Calculated properties

[r2SCAN+rVV10] bare Mo(110), Cl atom (bonded to 3 Mo of the surface) of reacted HfCp2Cl2 (split into C10H9ClHf (on Mo), H (on Mo) and Cl (on Mo)), coverage 0.89 per nm² (remark: other products may be lower): shortest Cl–Mo bond length to the surface = 2.50 Å, longest Cl–Mo bond length to the surface = 2.63 Å, vertical position with respect to the top non-H surface atom prior to adsorption = 2.0 Å